| compound | space group | case | method | remark | maximum zone-center phonon frequency (no LO-TO splitting) [1/cm] |
|---|---|---|---|---|---|
| SrPtO3 | Imma | +1% biaxial strain in the (100) plane | DFT-r2SCAN | without LO-TO splitting | 632 |
| GeSn4C | Cm | at 4.5 GPa | DFT-PBEsol | without LO-TO splitting | 632 |
| Ga3Al3P5As | P3m1 | - | DFT-r2SCAN | without LO-TO splitting | 472 |
| Au1 Ca2 Pd3 | R3̄m, no. 166 | - | DFT-PBEsol | without LO-TO splitting | 244 |
| B2 FeV | - | (001)-plane biaxial strain: -1% | DFT-PBEsol | without LO-TO splitting | 216 |
| PbGe2Cl6 | C2/m | - | DFT-r2SCAN | without LO-TO splitting | 317 |
| Cd1 O6 Pb1 Te1 | P312, no. 149 | - | DFT-HSE06 | without LO-TO splitting | 695 |
| antimony monohydride | Ama2, no. 40 | - | PET-OMat-S+D3(BJ) (machine-learned potential) | without LO-TO splitting | 1799 |